First-principles data

| compound | system | theory | remark | average initial-state O 1s core-level shift relative to the mean binding energy inside the amorphous InGaZnO₄ [eV] | lowest initial-state O 1s BE shift with respect to the average line position inside the a-InGaZnO₄ [eV] | maximum initial-state O 1s XPS chemical shift, measured from the mean peak position inside the amorphous InGaZnO₄ [eV] |
|---|---|---|---|---|---|---|
| a-SiO₂-coated a-InGaZnO₄ | model's 2 O atoms bonded to two In and one Zn in the amorphous InGaZnO4 in a stack | PBEsol on HSE06 geometries | atoms' shifts narrowly missed their lab check; one small model of the interface | -0.31 | -0.34 | -0.29 |